| crystal | case | functional | remark | d$_{min}$(Pt–Si), adsorbate Pt to surface Si [Å] | d$_{min}$(C–Si), adsorbate C to surface Si [Å] | longest Pt–C bond in the adsorbed species [Å] | longest C–O bond in the adsorbed species [Å] |
|---|---|---|---|---|---|---|---|
| Pt(CH$_{3}$)$_{2}$(CO)$_{2}$ adsorbed on Si-terminated PtSi(011) (axes b < a < c) precovered with 2.5 H per nm² | supercell area of 1.58 nm² | rev-vdW-DF2 | it may split as it lands | 2.36 | 2.03 | 2.18 | 1.19 |